Q: What does r²SCAN give for RbIrS2 (#164) (on the lattice of KIrS2) (remark: without LO-TO splitting)?
A: The highest zone-center phonon frequency is 362 cm⁻¹.

Task: estimate the HSE06 result for MgZn3Se2STe (#8) (remark: without LO-TO splitting).
Answer: highest zone-center phonon frequency 326 cm⁻¹

Q: What does r²SCAN give for GaAlAsSb (R3m) (+1.5% shear strain between [11-20] and [0001]) (remark: without LO-TO splitting)?
A: The highest zone-center phonon frequency is 365 cm⁻¹.

Task: estimate the r²SCAN result for PbSb2SnO6 (#146) (remark: without LO-TO splitting).
Answer: highest zone-center phonon frequency 697 cm⁻¹

Task: estimate the HSE06 result for SrZrPd2 (P4/mmm) (remark: without LO-TO splitting).
Answer: highest zone-center phonon frequency 175 cm⁻¹

Q: What does HSE06 give for CsBr3 (#2) (remark: without LO-TO splitting)?
A: The highest zone-center phonon frequency is 169 cm⁻¹.

Task: estimate the r²SCAN result for MgPb3Sn2Se6 (#156) (remark: without LO-TO splitting).
Answer: highest zone-center phonon frequency 234 cm⁻¹

Q: What does PBEsol give for PdAg (#187) (remark: without LO-TO splitting)?
A: The highest zone-center phonon frequency is 206 cm⁻¹.

Q: What does HSE06 give for VCu3 (#225) (remark: without LO-TO splitting)?
A: The highest zone-center phonon frequency is 263 cm⁻¹.

Task: estimate the HSE06 result for NaGaAs (#12) (-1% biaxial strain in the (001) plane) (remark: without LO-TO splitting).
Answer: highest zone-center phonon frequency 271 cm⁻¹

Q: What does HSE06 give for Li3LaBi2 (#164) (remark: without LO-TO splitting)?
A: The highest zone-center phonon frequency is 353 cm⁻¹.

Task: estimate the HSEsol result for SrRh2B2N (#139) (at 5 GPa) (remark: without LO-TO splitting).
Answer: highest zone-center phonon frequency 1239 cm⁻¹